Computed values

We ran ωB97X-D3(BJ) on a ligand-exchange intermediate for RuOF4(g) + AlI3(g) → RuOF3I(g) + AlFI2(g) (2S+1 = 1, both reactant-side and product-side bonds present) and found that its distance between the Al and F atoms that become bonded in the reaction is 1.71 Å and its Mayer bond order of the Al–F bond formed in the reaction is 0.84.
We ran ωB97X-D3(BJ) on the protonolysis reaction Al(C2H5)2F(g) + HF(g) → Al(C2H5)F2(g) + C2H6(g) and found that its new Al–F bond length in the first product is 1.65 Å, its MBO(Al–F) for the new bond in the first product is 1.10, its q_Hirshfeld(Al) in product 1 is 0.72 e, its newly formed H–C bond distance in product 2 is 1.10 Å and its Mayer bond order of the new H-C bond in the second product is 0.98.